Simulation summary

rhombohedral RhPt (R-3m), V(Rh)⁰ center, 32-atom supercell
functional: r2SCAN
mean outward displacement of first-shell atoms from the defect site: -0.027 angstrom
largest atomic shift in the host crystal: 0.070 angstrom

In4Se3S (P3m1), neutral Se vacancy (site 2 of 3), 32-atom cell
functional: PBE+D3(BJ)
mean outward displacement of first-shell atoms from the defect site: -0.271 angstrom
largest atomic shift in the host crystal: 0.276 angstrom